DFT results

zinc-blende ZnS [F$\bar{4}$3m, cubic], Cl$_{\mathrm{S}}$ center by DD-RSH-CAM => distance from the Cl atom to its nearest neighbour, Zn (charge +1) 2.50 Å, displacement of the Cl atom from the lattice site (charge +1) 0.01 Å, distance from the Cl atom to its nearest neighbour, Zn (charge -1) 2.31 Å, displacement of the Cl atom from the lattice site (charge -1) 0.88 Å